First-principles data

Ba2ZrTiO6 [Amm2], +1% uniaxial strain along [100] / LDA+U / harmonic average of the effective mass of holes over crystal directions: 1.335 m0
SnGeSb4S8 [R-3m] / DFT (LDA) (remark: doubtful) / harmonic average of the effective mass of holes over crystal directions: 0.455 m0
zinc-blende ZnO, +5.4% shear strain between [001] and [110] / DFT (LDA) / harmonic average of the effective mass of holes over crystal directions: 0.379 m0 / E_strained − E_unstrained: 6.767 meV atom⁻¹ / τ: 3.483 GPa; vs experiment: unstrained ZnO (P63mc): hole mass = 0.59 m_e (overall value)
PtS2, 2D sheet / DFT-PBE (remark: doubtful) / harmonic average of the effective mass of holes over crystal directions: 0.811 m0